HSE06 + SOC run on BiGeF7 [P2_1], n-type carriers finished: Seebeck coefficient at 300 K (doping 1e+18 per cm³) = -511 μV/K, Seebeck coefficient at 300 K (doping 1e+19 per cm³) = -315 μV/K, Seebeck coefficient at 300 K (doping 1e+20 per cm³) = -141 μV/K, Seebeck coefficient at 300 K (doping 1e+21 per cm³) = -59 μV/K
r2SCAN meta-GGA run on La2Se3O9 [Pnma], at 300 K finished: lattice thermal conductivity within one 100 nm grain (a) = 0.98 W/(m K), lattice thermal conductivity within one 100 nm grain (b) = 0.81 W/(m K), lattice thermal conductivity within one 100 nm grain (c) = 1.1 W/(m K)
r2SCAN meta-GGA run on PdSi3P2 [P1] finished: static permittivity = 22.7
r²SCAN + SOC run on NbTe4 [P4/mcc] (remark: The undoped crystal's own electrons and holes change the coefficient by 10 μV/K or more up to 10²¹ per cm³ at 300 K, up to 10²¹ at 600 K and up to 10²¹ at 900 K, and the second set's often at heavier doping and lower temperature too. Those values, of which some even have their sign reversed, hang on the overlap, and on giving electrons and holes the same relaxation time. r2SCAN can close a real gap. HSE06 gives these bands no gap) finished: undoped Seebeck coefficient with scattering by density of states (300 K) = -3 μV/K, undoped Seebeck coefficient with scattering by density of states (600 K) = -6 μV/K, undoped Seebeck coefficient with scattering by density of states (900 K) = -5 μV/K
r²SCAN+rVV10 run on Sn2O3 [R-3] finished: mean phonon frequency (Sn) = 173 cm-1, mean phonon frequency (O) = 433 cm-1
r²SCAN+rVV10 run on Nb3SBr7 [P3m1] finished: isochoric specific heat at 298 K = 0.294 J/(g K)
r²SCAN + SOC run on BaMg2Bi2 [P-3m1] (remark: The undoped crystal's own electrons and holes change the coefficient by 10 μV/K or more up to 10¹⁸ per cm³ at 600 K and up to 10¹⁹ at 900 K, and the second set's often at heavier doping and lower temperature too. Those values hang on the gap, and on giving electrons and holes the same relaxation time. r2SCAN usually makes a gap too narrow. HSE06 gives these bands a gap of 0.50 eV) finished: undoped Seebeck coefficient with scattering by density of states (300 K) = 730 μV/K, undoped Seebeck coefficient with scattering by density of states (600 K) = 350 μV/K, undoped Seebeck coefficient with scattering by density of states (900 K) = 233 μV/K
PBEsol on HSE06 bands run on β-TeO3, p-type carriers (remark: At their thermal speed the carriers would travel less than 0.5 nm between collisions, so transport in bands, which the calculation assumes, doesn't hold) finished: density of states mass of all valleys at 300 K = 9.2 m_e, effective density of states at 300 K = 70 ×10¹⁹ per cm³, modelled Seebeck coefficient at 1e18 per cm3 at 300 K = 700 μV/K, modelled highest power factor at 300 K = 8.6 μW/(cm K²), electronic permittivity = 4.30, static permittivity = 12.9
HSE06 + SOC run on Cd5OS4 [I-4m2], n-type carriers finished: Seebeck coefficient at 600 K (doping 1e+18 per cm³) = -358 μV/K, Seebeck coefficient at 600 K (doping 1e+19 per cm³) = -174 μV/K, Seebeck coefficient at 600 K (doping 1e+20 per cm³) = -54 μV/K
r²SCAN+U run on Sr3AcMn2O8 [Amm2], at 300 K (remark: metallic, and in good metals electrons carry most of the heat; the lattice part leaves out scattering by electrons, so may be too high) finished: lattice thermal conductivity (a) = 4.7 W/(m K), lattice thermal conductivity (b) = 4.7 W/(m K), lattice thermal conductivity (c) = 4.1 W/(m K)
r2SCAN meta-GGA run on Mg2V2O7 [C2/c] finished: nearest neighbours (V–O) = 1.65 Å, nearest neighbours (Mg–O) = 1.98 Å
r2SCAN meta-GGA run on Ga2S3 [Imm2] finished: static permittivity = 9.0; vs experiment: Ga2S3 (γ, F-43m): static permittivity = 7.5 (298 K, infrared reflectivity)